Calculated properties

crystal; symmetry; method; magnetization M [Bohr magnetons per atom]
Co3 Si1; Pmmn; WC; 0.75